DFT results

At the PET-OMAD-S (machine-learned potential) level, Ge4S3Se in R-3m shows a compression modulus of 70 GPa.
According to PET-OMat-S (machine-learned potential), Mg4SSe2Te in Pm has a compression modulus of 43 GPa.
At the r²SCAN level, Cs2PbGeI6 in Fm-3m shows a compression modulus of 19 GPa.
At the PET-OMat-S (machine-learned potential) level, NiCuSnBi in P3m1 shows a compression modulus of 83 GPa.